rhombohedral ordered SnPbS0.5Se1.5 [R3m, No. 160]; DFT (r2SCAN) (remark: doubtful: the gap is so narrow that the bands may be inverted); electron effective mass: 0.25 electron masses
rhombohedral BiMgNa [R-3m, No. 166]; hybrid DFT (HSE06); electron effective mass: 0.06 electron masses
triclinic Sb2SnSe5 [P1, No. 1]; rev-vdW-DF2; electron effective mass: 0.71 electron masses
cubic Mg2FeH6 (magnesium iron hydride) [Fm-3m, No. 225], under 20 GPa pressure; DFT-PBEsol; electron effective mass: 0.91 electron masses
Ca2ThTe2S2 [Cmmm]; HLE17; electron effective mass: 2.88 electron masses
trigonal BiSrKI6 [P312, No. 149]; r2SCAN+SOC (remark: doubtful); electron effective mass: 1.07 electron masses
Zr4Rh4AsP3 [P-43m]; TASK (remark: doubtful); electron effective mass: 0.47 electron masses
rhombohedral Be3Sr3SbAs2H3 [R3, No. 146]; HISS+SOC; electron effective mass: 0.47 electron masses
MgZnI2 [P63/mmc]; vdW-DF3-opt2; electron effective mass: 0.48 electron masses
Rb3SbSe4 [I-43m]; BEEF-vdW; electron effective mass: 0.49 electron masses
monoclinic ordered In0.5Ga0.5VO4 [C2/m, No. 12]; N12 (remark: doubtful); electron effective mass: 3.33 electron masses
trigonal Ag3RbTe2 [P-3m1, No. 164]; r2SCAN+D4; electron effective mass: 0.64 electron masses